Calculated properties

W (110) [Im-3m]/SnSe (100) [Pnma] stack by r²SCAN+rVV10 => minimum distance across the interface d_min 2.55 Å, interfacial dipole 0.57 eV
interface of In0.25Al0.75As0.75Sb0.25 with In0.25Al0.625Ga0.125As (substrate: InP(001)) by HSE06 with spin–orbit coupling => conduction band offset E_c(In0.25Al0.625Ga0.125As) − E_c(In0.25Al0.75As0.75Sb0.25) -0.184 eV, valence band offset E_v(In0.25Al0.75As0.75Sb0.25) − E_v(In0.25Al0.625Ga0.125As) 0.172 eV, calculated bandgap of In0.25Al0.75As0.75Sb0.25 1.589 eV, calculated bandgap of In0.25Al0.625Ga0.125As 1.577 eV
diamond (110) covered by Mg by r²SCAN => specific interfacial energy 3.68 J/m^2
crystalline Ru3Sc/a-Al2O3 interface, interfacial oxygen 7 nm⁻² by r²SCAN with HSE06 band edges (remark: a learned potential made the glass; doubtful) => hole Schottky barrier 3.923 eV